We ran DFT-PBEsol on RuIr3 (#221) and found that its longitudinal speed of sound in a polycrystal is 5.952 km/s, its transverse speed of sound in a polycrystal is 3.530 km/s and its elastic Debye temperature is 484.2 K.
When TlYS2 (R-3m) is calculated with DFT-PBEsol, the volume is 25 Å³ per atom.
We ran GFN1-xTB (tight binding) on Al4As3Sb (#121) and found that its lowest optical phonon at the zone centre (negative if imaginary) is 22.91 cm⁻¹.
When Mo3Ni (#221) is calculated with PET-OMat-S (machine-learned potential) (remark: without LO-TO splitting), the highest zone-center phonon frequency is 246 cm⁻¹.